DFT results

[PBEsol] Ni5SiAs (P4/mmm): density of states within about 0.2 eV of the Fermi level = 0.562 states/eV per atom, shear modulus (Hill average) = 76.07 GPa, Young's modulus (Hill average) = 203.2 GPa, elastic constant C11 = 292.0 GPa, elastic constant C12 = 139.7 GPa, elastic constant C13 = 183.9 GPa
[r2SCAN] Ru3Rh2Pt (P3m1): resistivity from phonons at 300 K (in the basal plane) = 10.83 μΩ cm, resistivity from phonons at 300 K (along c) = 22.72 μΩ cm, electron-phonon coupling constant λ = 0.592, electrons' mean free path at 300 K = 4.428 nm
[r2SCAN] Ga5AlN2Sb4 (P3m1): lowest optical phonon at the zone centre (negative if imaginary) = -74.92 cm⁻¹
[r2SCAN] Na2AcYTe4 (P2/m): static dielectric constant = 14.6
[LDA] NaMoIn2F6 (Fm-3m) (remark: doubtful: it includes the strain energy of another functional's geometry): formation energy = -2.18 eV per atom
[PBEsol] RbScCdF6 (P312): electron effective mass = 0.70 electron masses
[r2SCAN+rVV10] Ir2SeSF2 (Pm): energy of mixing from IrSF and IrSeF in the R3m structure = 0.165 meV/atom
[HSE06] Ca2VN3 (C2/c), on the lattice of Ca2NbN3: lowest optical phonon at the zone centre (negative if imaginary) = -302.8 cm⁻¹